Crystal; Symmetry; System; Theory; Electron effective mass [electron masses]
monoclinic C₂₈H₃₂CdO₉; C2, #5; at 1.5 GPa; LDA; 2.90